Calculated properties

Ti11PbAl4O2 (Pm) (far pair) was studied in r²SCAN, where its minimum distance between the two lead atoms equals 5.049 Å. Within r2SCAN+D3(BJ), a 2D sheet of ordered ReS₀.₅Se₁.₅ (P-1) (1L) is found to have an electron affinity (EA) of 4.12 eV. Ta substituting for Nb in HfNb2C3 (P-3m1) (1 in 8) was studied in HISS+SOC, where its average DOS within approximately ±0.4 eV of the Fermi level equals 0.225 states/eV per atom. Ca₄ZnAl (P4/mmm) was studied in PBEsol, where its elastic stiffness constant C33 equals 33.37 GPa, its elastic stiffness constant C44 equals 22.04 GPa, its VRH Poisson's ratio equals 0.240, its isotropic aggregate V_P equals 4.582 km s⁻¹, its transverse elastic wave velocity in the polycrystal equals 2.678 km s⁻¹ and its Debye temperature derived from elastic moduli equals 286.4 K.